First-principles data

Compound  System  Theory  Entropy with respect to the infinitely separated reactants (298 K, 1 bar) [J/(mol K)]  Cl–Ga distance for the extra bond between the two reactants [angstrom]  Cl–Ga Mayer BO (additional inter-reactant bond)  sum of Hirshfeld charges on the atoms of the first reactant [e]
In(CH3)Cl2···Ga(CH3)2Cl product complex formed by gas-phase ligand exchange between InCl3 and Ga(CH3)3  singlet spin state  ωB97X-D3(BJ)  -162.1  2.38  0.52  -0.07